First-principles data

We ran PBE on N substituting for O (site 5 of 5) in Pb2HfSnO6 [Amm2] (8.33% N) and found that its lattice constant a is 4.149 Å, its lattice constant b is 8.323 Å, its lattice constant c is 8.420 Å, its mean distance from the doped site to its 2 nearest neighbours is 2.159 Å and its change in volume per atom is 1.138 %.
When tetragonal CsTlClI [P4mm, #99] is calculated with PBE, the lattice constant a is 4.972 Å, the lattice constant c is 7.807 Å, the density is 4.299 g/cm³, the mean distance to the nearest neighbour is 3.270 Å and the shortest distance between two atoms is 2.995 Å.